amorphous SiO2 film surface with an areal OH density of 4.1/nm², reaction [C6H5O3P]H* + Ru(EtCp)2 → [C6H5O3P]Ru(EtCp)* + EtCpH (Ru(EtCp)2 = bis(ethylcyclopentadienyl)ruthenium) at a full inhibitor layer of phenylphosphonic acid (bound by PhPO3H2 + OH* → PC6H6O3* + H2O; 3.4 per nm²), 1.45 nm² cell by optB88-vdW//r²SCAN+rVV10 (remark: not checked against measurements; from a constrained structure, not a true saddle; one patch of a glass that a learned potential made; the slab has a lower form) => transition-state energy (relative to the separated reactants) 1.30 eV, activation barrier (from the adsorbed state) 2.18 eV
clean TiN(100), reaction MoCl5 → MoCl4* + Cl* at a full inhibitor layer of p-toluidine (bound by toluidine → C7H8N* + ½ H2; 5.6 per nm²), 1.78 nm² cell by rev-vdW-DF2//r²SCAN+rVV10 (remark: not checked against measurements; the top may be a constrained point on the way into the layer) => transition-state energy (relative to the separated reactants) 6.16 eV, shift of the transition-state energy by the inhibitor (inhibited less uninhibited surface, each at its best site) 10.99 eV
bare Cu(111), reaction Ru(tmm)(CO)3 → Ru(CO)3* + tmm* (Ru(tmm)(CO)3 = tricarbonyl(trimethylenemethane)ruthenium) at a full inhibitor layer of butanoic acid (bound by nPrCOOH → C4H7O2* + ½ H2; 6.1 per nm²), 1.48 nm² cell by optB88-vdW//r²SCAN+rVV10 (remark: not checked against measurements; a surface atom is drawn up, over an unknown barrier; from a constrained structure, not a true saddle; its electronic state is in doubt; the inhibitors move aside, over an unknown barrier) => transition-state energy (relative to the separated reactants) 2.90 eV, activation barrier (from the adsorbed state) 3.44 eV, shift of the transition-state energy by the inhibitor (inhibited less uninhibited surface, each at its best site) 3.01 eV
bare Ru(0001), reaction Hf(NMe2)4 → C8H23HfN4* + H* (by C-H scission; Hf(NMe2)4 = tetrakis(dimethylamido)hafnium) at a full inhibitor layer of 1-hexene (bound by BuCHCH2 → C6H11* + ½ H2; 4.4 per nm²), 1.57 nm² cell by optB88-vdW//r²SCAN+rVV10 (remark: not checked against measurements; the inhibitors move aside, over an unknown barrier) => transition-state energy (relative to the separated reactants) 1.82 eV, activation barrier (from the adsorbed state) 2.78 eV, shift of the transition-state energy by the inhibitor (inhibited less uninhibited surface, each at its best site) 4.55 eV, reaction energy (from the separated reactants to the adsorbed products) 1.19 eV
clean (110) facet of W, reaction MoO2(acac)2 → MoO(acac)2* + O* (MoO2(acac)2 = bis(acetylacetonato)dioxomolybdenum) at a full inhibitor layer of acetylacetone (enol) (bound by Hacac → C5H7O2* + ½ H2; 2.7 per nm²), 1.48 nm² cell by rev-vdW-DF2//r²SCAN+rVV10 (remark: not checked against measurements; from a constrained structure, not a true saddle; other bonds change too; the inhibitors move aside, over an unknown barrier; the top may be a constrained point on the way into the layer) => transition-state energy (relative to the separated reactants) 0.20 eV, shift of the transition-state energy by the inhibitor (inhibited less uninhibited surface, each at its best site) 5.71 eV
amorphous HfO2 with 6.7 OH per nm², reaction O-H* + InMe3 → O-InMe2* + CH4 (InMe3 = trimethylindium) at a full inhibitor layer of aniline (bound by aniline + OH* → C6H6N* + H2O; 4.2 per nm²), less one molecule per cell,, 1.19 nm² cell by r²SCAN+rVV10 (remark: not checked against measurements; one patch of a glass that a learned potential made) => transition-state energy (relative to the separated reactants) -0.44 eV, activation barrier (from the adsorbed state) 0.37 eV, shift of the transition-state energy by the inhibitor (inhibited less uninhibited surface, each at its best site) 0.38 eV, reaction energy (from the separated reactants to the adsorbed products) -2.15 eV, reaction energy (from the separated reactants to the separated products) -1.96 eV